DFT results

The (100) surface of SrPdRuGe2 (space group I-4m2) (4.2 Å film) was studied in optB88-vdW (remark: doubtful: it includes the strain energy of another functional's geometry), where its surface energy equals 1.29 J/m2.

Within MACE-MPA-0 (machine-learned potential), a CoPdNi2(11-20) slab (space group P3m1) (5.1 Å slab) is found to have a surface energy of 1.91 J/m2.